| crystal | system | functional | remark | result |
|---|---|---|---|---|
| (101) surface of α-cristobalite SiO$_2$ with a single-silanol density of 4.9 nm⁻² | Si atom (in C4H12N2Si; bonded to H and 2 N, and to O of the surface) of the adsorbed product of the step O-SiH(NMe2)2* + H → O-SiH(NMe2)(NMeCH2)* + H2 (earlier: SiH(NMe2)3 binds at O-H and loses NMe2 as HNMe2), coverage 0.61 × 10¹⁴ cm⁻² | HSE06 ΔSCF on r2SCAN+rVV10 geometries | not checked against measurements; the product may have lower forms | core-level Si 2p3/2 binding-energy shift (relative to Si bonded to H and 3 N in gaseous SiH(NMe2)3) 1.02 eV |
| hydroxylated alpha-phase Al$_2$O$_3$ (0001) with 15.3 × 10¹⁴ bridging OH groups per cm² | Si atom (in C8H11O2Si; bonded to 2 O and C, and to O of the surface) of the adsorbed product of the step O-H* + SiPh(OMe)3 → O-SiPh(OMe)2* + MeOH, coverage 0.73 × 10¹⁴ cm⁻² | HSE06 ΔSCF on r2SCAN+rVV10 geometries | not checked against measurements; the product may have lower forms | core-level Si 2p3/2 binding-energy shift (relative to Si bonded to 3 O and C in gaseous SiPh(OMe)3) -0.82 eV |
| clean (0001) surface of ruthenium | Si atom (bonded to H and 3 N) of intact adsorbed SiH(NMe2)3, coverage 0.99 × 10¹⁴ cm⁻² | RPBE ΔSCF on r2SCAN+rVV10 geometries | not checked against measurements; at best metastable, as a reacted form is lower | core-level Si 2p3/2 binding-energy shift (relative to Si bonded to H and 3 N in gaseous SiH(NMe2)3, after adding the adsorbate-free surface's work function) 0.89 eV |